First-principles data

When C12H12N8NiO in P-1 is calculated with r²SCAN+rVV10, the ⟨q_Bader⟩(Ni) is 1.01 e, the ⟨q_Bader⟩(C) is 0.46 e, the ⟨q_Bader⟩(O) is -1.29 e, the ⟨q_Bader⟩(N) is -0.98 e and the ⟨q_Bader⟩(H) is 0.22 e.
When Ba4TiAs4 in P-43n is calculated with r²SCAN+rVV10, the hydrostatic pressure coefficient of the energy gap is -27.3 meV/GPa, the computed derivative of the band gap with respect to ln V is 1.14 eV, the computed rate of change of the minimum vertical gap with the natural logarithm of volume is 1.14 eV and the incompressibility K is 41.9 GPa.
When Ti2N2F in I4/mmm is calculated with DFT (r2SCAN), the n(Ti 3d) per atom summed over filled states is 2.2, the Ti 3d-band center vs. E_F (occupied states) is -4.43 eV, the n(N 2p) per atom summed over filled states is 4.1, the N 2p-band center vs. E_F (occupied states) is -4.66 eV, the n(F 2p) per atom summed over filled states is 5.6 and the F 2p-band center vs. E_F (occupied states) is -6.72 eV.
When RaMgS2 in Pmmn is calculated with r²SCAN+rVV10 shifted to the HSE06 gap, the threshold energy for direct absorption of 1 per micrometer is 3.98 eV, the computed E_onset − E_g is 0.56 eV, the threshold energy for direct absorption of 10 per micrometer is 4.54 eV, the direct-transition absorption coefficient α(589 nm) is 0.00 per μm and the ideal solar conversion efficiency of a 0.5 micron thick PV cell without phonon-assisted absorption is 0.2 %.
When C7H5N3O in P21/c is calculated with r²SCAN+rVV10, the ⟨q_Bader⟩(C) is 0.40 e, the ⟨q_Bader⟩(H) is 0.21 e, the ⟨q_Bader⟩(O) is -0.74 e and the ⟨q_Bader⟩(N) is -1.03 e.
We ran DFT (r2SCAN) on NiPd5Pt6 in Immm and found that its ⟨V_Bader⟩(Ni) is 10.2 Å³, its ⟨V_Bader⟩(Pd) is 13.9 Å³ and its ⟨V_Bader⟩(Pt) is 16.4 Å³.
We ran DFT (r2SCAN) on Zr5TiIn6 in Immm and found that its elastic shear modulus is 54.3 GPa, its Young's modulus is 138 GPa, its Poisson's ratio is 0.27, its density is 7.67 g/cm3, its incompressibility K is 98.2 GPa and its universal anisotropy is 0.84.
We ran r²SCAN+U on LiCrGe2O6 pyroxene and found that its net spin moment is 0.30 Bohr magnetons per atom.
When Ac2CuAlO6 in P4/mmm is calculated with DFT (r2SCAN), the ⟨q_Bader⟩(Cu) is 1.42 e, the ⟨q_Bader⟩(Al) is 2.59 e, the ⟨q_Bader⟩(Ac) is 2.28 e and the ⟨q_Bader⟩(O) is -1.43 e.
When Cu2MnTeO6 in R3 is calculated with hybrid DFT (HSE06), the largest sphere-integrated Mn moment magnitude is 4.17 μB, the largest sphere-integrated Cu moment magnitude is 0.80 μB and the largest sphere-integrated O moment magnitude is 0.11 μB.
When LaAuIn3 in I4mm is calculated with DFT (r2SCAN), the Drude plasma energy ħΩ_p is 3.75 eV, the rms electron group velocity at E_F is 6.92 ×10⁵ m/s, the ρλ is 27.9 ×10⁻¹⁶ Ω m², the plasma frequency along the direction where it is lowest is 2.37 eV, the maximum plasma energy ħω_p is 4.27 eV and the resistivity × MFP along the best axis is 22.6 ×10⁻¹⁶ Ω m².
We ran DFT (r2SCAN) on SrCa6Mg6 in Immm and found that its ⟨q_Bader⟩(Sr) is 1.14 e, its ⟨q_Bader⟩(Ca) is 1.11 e and its ⟨q_Bader⟩(Mg) is -1.30 e.
When RbKMnCl4 in P21/m is calculated with r²SCAN+U+rVV10, the density of states effective mass for electrons is 0.56 mₑ, the effective density of states in the conduction band at 300 K is 1.1e+19 cm^-3, the splitting between the lowest CB and the next like-spin CB is 0.20 eV, the effective hole mass is 2.3 mₑ, the m_dh* is 8.2 mₑ and the N_V (300 K) is 5.9e+20 cm^-3.
When BaFeAl3 in Pm-3m is calculated with DFT (r2SCAN), the N(E_F) is 0.31 per eV per atom.
We ran DFT (r2SCAN) on La3CoAlS7 in P63 and found that its conduction-band effective mass is 35.00 mₑ.
When Rb2InMoF6 in Fm-3m is calculated with r²SCAN+U, the E_form is -2.69 eV/atom.